DFT results

Calculations on a Si atom (bonded to 1 H at 1.47 Å and 3 O at 1.63 to 1.65 Å; 1.6 Å from the defect's centre; 2.6 Å into the amorphous SiO2 from the interface) at an O dangling bond (backed by one Si) (charge 0; spin moment 1 μB; 4.2 Å into the amorphous SiO2 from the interface) in a stack of SiO₂ on (111) silicon with r²SCAN ΔSCF on HSE06 geometries (remark: atoms' shifts narrowly missed their lab check; one small model of the interface; the mean of any spin-split line; atoms move off their sites; the defect has rebonded away from its first site; the frozen core made Si's shifts 12% too large in test molecules) yield a defect-induced shift in the Si 2p binding energy of the same atom of 1.42 eV.

Calculations on an O atom (bonded to 2 In, 1 Ga and 1 Zn at 1.88 to 2.37 Å) in amorphous phase of In-Ga-Zn-O with 2:1:3 cation stoichiometry (sample 3, generated by quenching, no defect introduced) with LAK on r²SCAN geometries (remark: such values missed their lab check; a learned potential made the glass) yield a ¹⁷O quadrupole coupling C_Q (eQV_zz/h) of 1.31 MHz.

Calculations on Pt on Ti's site in tetragonal SrTiO3 (space group I4/mcm) (net spin 1 μB at charge +1 and 0 μB at charge 0) with DD-r²SCAN (remark: depends on the cell's size; may include a distortion of the host itself; such values missed their lab check) yield a reorganisation energy λ for q = +1, starting at the q = 0 equilibrium geometry of 0.78 eV, a Huang–Rhys factor S for relaxation in charge state +1 from the geometry of charge state 0 of 13, an effective vibrational energy ħΩ of the charge +1 state along the +1/0 configuration coordinate of 47 meV, a reorganisation energy λ for q = 0, starting at the q = +1 equilibrium geometry of 0.83 eV, a Huang–Rhys factor S for relaxation in charge state 0 from the geometry of charge state +1 of 14 and an effective vibrational energy ħΩ of the charge 0 state along the +1/0 configuration coordinate of 50 meV.

With RPBE//rev-vdW-DF2, we obtain for the decomposition of Si₃H₈* into SiH₃SiH₂SiH₂* and H* over Si-terminated C54 TiSi₂(111) with C₆H₆ preadsorbed at 1.7 × 10¹⁴ cm⁻² (surface cell area 1.82 nm²) (remark: the saddle is mainly another motion than the bond's breaking) a TS energy vs. gas-phase reactant of 0.41 eV.

With DFT (r2SCAN), we obtain for a Zn atom (neighbours O at 1.95, 2.02 and 2.15 Å; H at 1.63 Å; nearest metal Zn at 3.09 Å; 1.63 Å from the defect) at two interstitial H from a split H2 (charge 0; as one H on metal and a hydroxyl; the metals nearest to either H are Zn at 1.6 Å, Zn at 1.7 Å, Zn at 2.5 Å, Zn at 2.5 Å and In at 2.7 Å) in amorphous In-Zn oxide (In:Zn = 1:3) (remark: such values missed their lab check; a learned potential made the glass; includes a lasting rearrangement of the glass) a ⁶⁷Zn quadrupole coupling C_Q (eQV_zz/h) of 34.0 MHz and an asymmetry parameter of the nuclear quadrupole interaction of 0.36.

Calculations on wurtzite ZnO with Na on 16.7% of the cation sites and In on 16.7% of the cation sites (stress-free, one quasi-random Zn32Na8In8O48 cell) with r²SCAN+rVV10 yield a cell volume normalized per cation site of 25.49 Å³, a c/a ratio of 1.572 and a mean u parameter of 0.3874.

With hybrid DFT (HSE06), we obtain for OH on Se's site in free-standing monolayer WSe2 (2H) under 2% biaxial compression a charge state with the lowest formation energy at midgap E_F of 1 e, a maximum stable charge state of 1 e and a minimum stable charge state of -1 e.

Calculations on the band of the symmetric Rh-C stretch of C bonded to O and three Rh (mixed with the motion of the slab's own bonds; one mode per cell) at the reacting site after the step Ni(CO)4 → Ni(CO)3* + CO* on bare (111)-oriented Rh (cell area 1.0 nm²) with r²SCAN+rVV10 (remark: such values missed their lab check in r2SCAN+rVV10; the product may have lower forms) yield a vibrational frequency in the harmonic approximation of 387 cm^-1.